Computed values

| crystal | symmetry | system | method | result |
|---|---|---|---|---|
| La₄PTe₃ | I4/mmm, no. 139 | - | PET-OMat-S (machine-learned potential) | shear modulus (VRH average) 24.00 GPa; E_Hill 62.86 GPa; energy relative to the Cmmm phase 43.59 meV per atom; Poisson's ratio ν_H in the Hill approximation 0.310; polycrystalline P-wave velocity 3.753 km/s; polycrystalline transverse sound velocity 1.971 km/s |
| full-Heusler TiFe₂Si | - | on the lattice of TiFe2Ge | PET-OMat-S (machine-learned potential) | shear modulus (VRH average) 127.1 GPa; E_Hill 308.5 GPa; C11 369.8 GPa; C12 84.12 GPa; C44 117.6 GPa; Poisson's ratio ν_H in the Hill approximation 0.213 |